Computed values

[DFT-LDA] HgCd₄S₃Se₂ (Imm2): CBM effective mass = 0.05 mₑ